| crystal | space group | method | result |
|---|---|---|---|
| SrPtO3 | Imma | PBEsol | volume per atom 12 Å^3/atom |
| half-Heusler MgPtSb | - | GW (G0W0 from PBE) | mean density of states in a window of roughly ±0.2 eV centred on EF 0.406 states/eV per atom; mean Fermi speed 8.211 10⁵ m/s |